Simulation summary

Formula; System; Functional; Remark; Result
gaseous BH2(NEt2); name: (diethylamino)borane; ωB97X-D3(BJ); -; "B-H distance (center to ligand) 1.202 Å; B-N distance 1.387 Å; H-B-H angle 122 degrees; H-B-N angle 119 degrees"
gaseous BHCl2; name: dichloroborane; ωB97X-D3(BJ); -; "B-H distance 1.186 Å; B-Cl distance (center to ligand) 1.737 Å; Cl-B-Cl angle 120 degrees; Cl-B-H angle 120 degrees"
first-order saddle point on the gas-phase addition pathway from MoOF4 + BH3 to MoH(BH2O)F4; singlet pathway, elementary step 1 of 2; ωB97X-D3(BJ); -; "B-H distance (bond that the reaction breaks) 1.22 Å; B-H Mayer bond order (bond that the reaction breaks) 0.84; Mo-H distance (bond that the reaction forms) 2.50 Å; Mo-H Mayer bond order (bond that the reaction forms) 0.15; B-O distance (bond that the reaction forms) 1.87 Å; B-O Mayer bond order (bond that the reaction forms) 0.33"
gaseous BH3; -; PBE0-D3(BJ); -; "B-H distance (centre to ligand) 1.193 Å; intrinsic atomic orbital charge on the central B -0.08 e; Bader charge on the central B 1.89 e"
gaseous BH3(NH2Me); -; PBE0-D3(BJ); -; "B-H distance (centre to ligand) 1.213 Å; B-N distance (centre to ligand) 1.624 Å; intrinsic atomic orbital charge on the central B -0.41 e; Bader charge on the central B 1.84 e"
gaseous BH3(NH3); -; PBE0-D3(BJ); -; "B-H distance (centre to ligand) 1.212 Å; B-N distance (centre to ligand) 1.637 Å; intrinsic atomic orbital charge on the central B -0.40 e; Bader charge on the central B 1.84 e"
gaseous BH(NH3); name: amminehydridoboron; ωB97X-D3(BJ); a ground state's spin is unsure; "B-H distance (center to ligand) 1.229 Å; B-N distance 1.680 Å; H-B-N angle 98 degrees"
gaseous BHEt; name: ethylhydridoboron; ωB97X-D3(BJ); -; "B-H distance (center to ligand) 1.198 Å; B-C distance (center to ligand) 1.546 Å; C-B-H angle 127 degrees"
gaseous BH(CO)⁺; doublet, cation of: carbonylhydridoboron; ωB97X-D3(BJ); -; "B-H distance 1.172 Å; B-C distance 1.476 Å; C-B-H angle 179 degrees"